At the r2SCAN+rVV10 level, the reaction Si-O + HF → Si-F + H-O of one molecule with one Si-O bond in low-density a-SiO<sub>2</sub> (product of attack on Si with 4 O ligands, at one bond of length 1.62 Å selected for a low TS, leaving O attached to 2 Si at 129° relative to the bond) (remark: the glass is a bond-switching model; the attacked bond doesn't fully break) shows a Bader charge of the attacked Si of 3.28 e, a Bader charge of the leaving O of -1.50 e, a Bader charge of the molecule's F of -0.84 e and a Bader charge of the transferred H of 0.68 e.
According to transition-state theory on rev-vdW-DF2//r2SCAN+rVV10, the reaction AlMe3 → AlMe2* + Me* (AlMe3 = trimethylaluminium) at a full inhibitor layer of (dimethylamino)trimethylsilane (bound by SiMe3(NMe2) + H* → SiC3H9* + C2H7N; 2.7 per nm²), less one molecule per cell, on OH-terminated amorphous Al<sub>2</sub>O<sub>3</sub> (7.2 OH nm⁻²) (surface cell area 1.11 nm², p = 10 Pa) (remark: not checked against measurements; from a constrained structure, not a true saddle; one patch of a glass that a learned potential made; the product can fall back, so it assumes a further step that takes 1 s; the slab has a lower form; with estimated vibrations) has a log10 of the net rate per site in s⁻¹, ignoring competing reactions (150 °C) of -22.4, a log10 of the net rate per site in s⁻¹, ignoring competing reactions (250 °C) of -18.5 and a log10 of the net rate per site in s⁻¹, ignoring competing reactions (350 °C) of -17.6.